Calculated properties

With EAM (force field), we obtain for Ta₃W₄Mo (P4/mmm) an atomic volume of 17 A^3/atom.
Calculations on the Zr₂TiGeO₈ (010) surface (Imm2) (slab thickness = 9.9 Å) with HISS (remark: doubtful: it includes the strain energy of another functional's geometry) yield a surface energy of 0.9 J/m^2.
With HSE06+D3, we obtain for ZrSn₂SSe₅ (Cm) a mean layer spacing of 6.352 Å.
With PBEsol, we obtain for YIr₄Ge₆ (I4̄2m) (remark: without LO-TO splitting) an ω_max(Γ) of 297 1/cm.